Simulation summary

compound	space group	system	functional	result
HgZn3S2Te2	P3m1	-0.5% biaxial strain in the (0001) plane	PBEsol	energy difference ΔE with respect to the unstrained lattice 0.459 meV/atom; half-trace of the in-plane stress tensor (compression negative) -0.496 GPa
GeSi	Ama2	strained +4.5% in shear between [001] and [010]	Tersoff (force field)	energy difference ΔE with respect to the unstrained lattice 9.199 meV/atom; shear component of the stress tensor 3.068 GPa
GeO6Pb2Zr	Amm2	(100) biaxial strain, ε = -3.6%	revPBE	energy difference ΔE with respect to the unstrained lattice 12.33 meV/atom; half-trace of the in-plane stress tensor (compression negative) -4.150 GPa
C2Ge5Si3	R3m	(0001) biaxial strain, ε = -3%	MACE-MPA-0 (machine-learned potential)	energy difference ΔE with respect to the unstrained lattice 15.12 meV/atom; half-trace of the in-plane stress tensor (compression negative) -4.335 GPa